Simulation summary

Task: estimate the MACE-MPA-0 (machine-learned potential) result for Ga5B3N7P in P3m1 (remark: doubtful: it includes the strain energy of another functional's geometry).
Answer: formation energy from the elements -0.29 eV per atom

Task: estimate the PBEsol result for Fe₃Pt₄Si in No. 139.
Answer: density of states N(E) averaged over approximately E_F ± 0.2 eV 0.708 states/eV per atom, spin polarization around the Fermi energy -45.31 %, polycrystalline shear modulus in the Voigt-Reuss-Hill approximation 83.82 GPa, aggregate Young's modulus Y (VRH) 224.2 GPa, elastic stiffness constant C11 303.1 GPa and elastic stiffness constant C12 217.9 GPa

Q: What does LDA give for TiRuPtZn in No. 216?
A: The density of states N(E) averaged over approximately E_F ± 0.4 eV is 0.217 states/eV per atom.

Task: estimate the TM result for CoMn₂TaO₆ in No. 1.
Answer: total magnetic moment per atom 0.20 μ_B/atom

Task: estimate the PBEsol result for Y₃GaO₆ in No. 36 (at 10 GPa).
Answer: median optical transition energy 9.353 eV

Q: What does PBEsol+SOC give for PbFCl-type zirconium oxide sulfide?
A: The calculated smallest valence-to-conduction band gap at the same k-point is 0.547 eV.

Q: What does PET-OMat-S (machine-learned potential) give for Zr6RuTeSe in P-6?
A: The formation energy from the elements is -0.63 eV per atom.

Q: What does r2SCAN give for CuFeBr₂I₂ in No. 1 (-1% biaxial strain in the (001) plane) (remark: doubtful)?
A: The hole conductivity effective mass (directional harmonic mean) is 1.725 m₀.

Q: What does r2SCAN give for ordered Ge₀.₃₇₅Si₀.₆₂₅ in No. 25?
A: The formation energy from the elements is 0.01 eV per atom.

Task: estimate the r2SCAN result for Sr₂CdSeO₆ in No. 225.
Answer: polycrystalline shear modulus in the Voigt-Reuss-Hill approximation 63.91 GPa, aggregate Young's modulus Y (VRH) 166.4 GPa, elastic stiffness constant C11 256.2 GPa, elastic stiffness constant C12 82.02 GPa and elastic stiffness constant C44 51.85 GPa

Q: What does HSE06 give for H₄Hg₂N₂BrCl in No. 25 (-2.4% biaxial strain in the (001) plane)?
A: The mean atomic volume is 16.1 Å3/atom.

Task: estimate the rev-vdW-DF2 result for V4ZrS10 in P-3m1 (-2% biaxial strain in the (0001) plane).
Answer: mean atomic volume 17.3 Å3/atom

Q: What does LDA give for rutile VO2 in P42/mnm (spins up-up-down-down)?
A: The total magnetic moment per atom is 0.00 μ_B/atom.

Task: estimate the PET-OMat-S (machine-learned potential) result for Ti₇MnB₈ in No. 8.
Answer: polycrystalline shear modulus in the Voigt-Reuss-Hill approximation 176.3 GPa, aggregate Young's modulus Y (VRH) 400.4 GPa, Poisson's ratio from the Hill-averaged bulk and shear moduli 0.136, v_L (polycrystal) 9.332 km/s, v_t (polycrystal) 6.058 km/s and θ_D from the mean sound velocity 909.3 K

Task: estimate the MACE-MPA-0 (machine-learned potential) result for TiCr2B4 in Immm.
Answer: formation energy from the elements -0.72 eV per atom

Q: What does rMS-RPBEl give for Zr₂IrRu₃ in No. 166 (+0.75% biaxial strain in the (0001) plane)?
A: The mean atomic volume is 16.6 Å3/atom.

Task: estimate the PET-OMat-S (machine-learned potential) result for Zn₆STe₅ in No. 156 (-1.5% biaxial strain in the (10-10) plane).
Answer: mean atomic volume 27.5 Å3/atom

Task: estimate the HSE06 result for In₃Ga₃NP₄As in No. 1 (+1.5% biaxial strain in the (010) plane).
Answer: mean atomic volume 21.8 Å3/atom

Task: estimate the HSE06 result for NiZnC₆N₆ in No. 225.
Answer: calculated energy gap 5.09 eV

Q: What does rev-vdW-DF2 give for Zr₆P₃Se₄S₂ in No. 12?
A: The formation energy from the elements is -1.47 eV per atom.

Q: What does vdW-DF-cx+U give for La2Zn2Cu in C2/m?
A: The density of states N(E) averaged over approximately E_F ± 0.2 eV is 0.799 states/eV per atom.

Task: estimate the MS0 result for NbPt₄Se₈Te₂ in No. 156.
Answer: density of states N(E) averaged over approximately E_F ± 0.4 eV 0.293 states/eV per atom

Q: What does PBEsol give for ZrMn2Zn3 in P4/mmm (remark: not the ground state)?
A: The calculated density is 7.586 g/cm³, the average distance from each atom to its closest neighbor is 2.615 Å, the lattice parameter along the a axis is 3.038 Å and the average Mn-site bond length (14 nearest neighbors) is 2.774 Å.

Q: What does rMGGAC give for ZrSeTe in No. 24 (+1% uniaxial strain along [010])?
A: The optical absorption threshold at 10 per micron is 2.145 eV, the R(589 nm) is 28.12 %, the index of refraction at 589 nm is 3.201, the extinction coefficient at 589 nm is 0.407, the index of refraction at 193 nm is 1.311 and the extinction coefficient at 193 nm is 0.999.